DFT results

| compound | space group | case | functional | remark | result | observed |
|---|---|---|---|---|---|---|
| tetragonal ScZrIr2 | No. 123 | - | PBEsol | without LO-TO splitting | highest optical phonon frequency at Γ 293 1/cm | - |
| orthorhombic perovskite LaYO3 | - | at p = 9 GPa | r²SCAN | - | calculated Eg 5.03 eV | - |
| MgHgSe2 | I-42d | +1% uniaxial strain along [001] | DD-r2SCANH | - | calculated Eg 2.02 eV | - |
| tetragonal NbW5Mo2 | No. 139 | - | r²SCAN | - | basal-plane resistivity due to electron-phonon scattering at 300 K 4.577 μΩ-cm; c-axis electron-phonon resistivity at 300 K 4.615 μΩ-cm; electron-phonon coupling parameter 0.238; electron mean free path at 300 K 21.23 nm | - |
| tetragonal Au4Ag2ZnCd | No. 139 | - | TM | doubtful: the cell and its end members may not have kept one structure | ΔE_mix vs. P4/mmm Au2AgZn and P4/mmm Au2AgCd 20.91 meV atom⁻¹ | - |
| orthorhombic Zr3Co6Al2In | No. 71 | - | r2SCAN+rVV10 | - | electronic density of states near the Fermi level (within about 0.4 eV) 0.492 states/eV per atom; spin polarisation in the vicinity of the Fermi level 38.48 %; largest local spin magnetic moment μ_spin 0.811 Bohr magnetons; ΔE_mix vs. Fm-3m ZrCo2Al and Fm-3m ZrCo2In 4.228 meV atom⁻¹ | - |
| tetragonal ZrTiSi | No. 139 | - | r2SCAN+SOC | - | calculated Eg 0.00 eV | - |
| GaAl3N4 | R-3m | -1% biaxial strain in the (0001) plane | r²SCAN | - | a-axis lattice constant 2.858 angstrom; c-axis length 28.37 angstrom; calculated density 5.131 g/cm^3; mean nearest-neighbour distance 2.021 angstrom; shortest N–X distance (X in the first shell) 2.009 angstrom; maximum distance from N to its first-shell neighbors 2.072 angstrom | - |
| monoclinic ordered SnS0.5Te0.5 | No. 8 | - | PET-MAD-S 1.6 (machine-learned potential) | - | mean atomic volume 29.3 Å^3/atom | - |
| tetragonal SrCu2SiS4 | No. 121 | (001) plane strained biaxially by +1.2% | PBEsol | without LO-TO splitting | highest optical phonon frequency at Γ 511 1/cm | - |
| BaTa2O6 | P-31m | - | HSE06 | - | calculated Eg 5.99 eV | BaTa2O6 (orthorhombic): band gap 4.1 eV |
| YInSc2B2N6 | Cm | - | PET-OMat-S (machine-learned potential) | - | mean atomic volume 11.5 Å^3/atom | - |
| rhombohedral GeSc2Te4 | No. 166 | (0001) plane strained biaxially by +1% | HSE06 | - | calculated lowest direct bandgap 1.522 eV | - |
| rhombohedral ordered In0.75Al0.25Sb | No. 160 | - | HSE06 | without LO-TO splitting | highest optical phonon frequency at Γ 315 1/cm | - |
| tetragonal ZrPd2 | No. 139 | - | r2SCAN+D3(BJ)-ATM | - | electronic density of states near the Fermi level (within about 0.2 eV) 0.565 states/eV per atom; Fermi velocity averaged over the Fermi surface 3.955 10⁵ m/s | - |
| tetragonal LaSc2In2Ga | No. 139 | - | r²SCAN | - | calculated density 6.146 g/cm^3; mean nearest-neighbour distance 3.068 angstrom; a-axis lattice constant 5.094 angstrom; c-axis length 21.99 angstrom; average nearest-neighbor distance around In (CN = 13) 3.279 angstrom; average nearest-neighbor distance around Ga (CN = 13) 3.317 angstrom | - |